DFT results

crystal, symmetry, theory, average distance from the W site to its 6 nearest neighbors [Å]
monoclinic WMo3S6Se2, Pm, PBE+D3(BJ), 2.444
monoclinic HfTaWC3, C2/c, DFT (PBE), 2.234
TiW3O8, P2/m, DFT (PBEsol), 2.013
monoclinic W4S5Se3, Cm, PBE+D3(BJ), 2.456
HfWTe4, P2/m, rev-vdW-DF2, 2.778
ZrNb2WN4, Cm, DFT (PBE), 2.203